First-principles data

crystal, symmetry, system, functional, remark, result
TaPd3, "Pmmn, #59", -, r²SCAN, -, density of states within about 0.2 eV of the Fermi level 0.497 states/eV per atom; shear modulus (Hill average) 76.29 GPa; Young's modulus (Hill average) 205.7 GPa; Poisson's ratio (Hill average) 0.348; longitudinal speed of sound in a polycrystal 4.898 km/s; transverse speed of sound in a polycrystal 2.365 km/s
CrPd3Rh5, "Imm2, #44", -, r²SCAN+rVV10, doubtful, density of states within about 0.2 eV of the Fermi level 1.090 states/eV per atom; spin polarisation near the Fermi level -8.74 %; largest spin moment on one atom 3.024 μB
Sr2CuPBi, "P2_1/m, #11", -, r²SCAN+SOC, -, density of states within about 0.2 eV of the Fermi level 0.563 states/eV per atom
MnCr2Co3, "C2/m, #12", on the lattice of MnPt2Co3, r²SCAN, -, density of states within about 0.2 eV of the Fermi level 1.038 states/eV per atom; spin polarisation near the Fermi level 55.66 %; largest spin moment on one atom 3.872 μB